formula  symmetry  theory  total energy minus that of the Cmc21 configuration in which 44% of pairs are unlike [meV per atom]
AlGa₂P₃  Cm  MACE-MPA-0 (machine-learned potential)  -0.696